crystal  space group  case  theory  remark  result
Li2HCl  R-3m, rhombohedral  +2% (0001) biaxial strain  PET-OMat-S (machine-learned potential)  -  lowest q = 0 optical phonon frequency ν_opt (minus sign if imaginary) 147.3 cm^-1
Mn2Pt3Zn  P-3m1, trigonal  -  PET-OMat-S (machine-learned potential)  not the ground state  lowest q = 0 optical phonon frequency ν_opt (minus sign if imaginary) 37.11 cm^-1
AlNbO4  P21212  -  PBEsol  -  lowest q = 0 optical phonon frequency ν_opt (minus sign if imaginary) 132.8 cm^-1; average high-frequency dielectric constant 5.524; long-wavelength index of refraction (isotropic average) 2.350
Cu3SO4F  P-43m, cubic  -  PBEsol  -  lowest q = 0 optical phonon frequency ν_opt (minus sign if imaginary) 15.60 cm^-1
MgZn2Hg2Te5  Imm2  -  PET-OMat-S (machine-learned potential)  -  lowest q = 0 optical phonon frequency ν_opt (minus sign if imaginary) 23.14 cm^-1
BaIrRh2In4  R-3m, rhombohedral  -  HSE06  -  lowest q = 0 optical phonon frequency ν_opt (minus sign if imaginary) 67.65 cm^-1
Sc3HfCd4  P4/mmm, tetragonal  -  PBEsol  -  lowest q = 0 optical phonon frequency ν_opt (minus sign if imaginary) 62.53 cm^-1
MnRu2PtNi4  P4/mmm, tetragonal  -  LDA  -  lowest q = 0 optical phonon frequency ν_opt (minus sign if imaginary) 113.1 cm^-1